Formula & System & Method & Mean bond length ⟨Ce–F⟩ [Å] & Mean Ce–O(water) bond distance [Å] & Hydrogen-bond number N_HB (donor: solute, acceptor: outer waters) & Number of hydrogen bonds donated to the solute by outer-shell water molecules \\
\hline
[CeF2(H2O)6]⁺(aq) & dodecahedral, doublet & B3LYP-D4/C-PCM with 12 explicit outer waters & 2.324 & 2.622 & 10 & 5 \\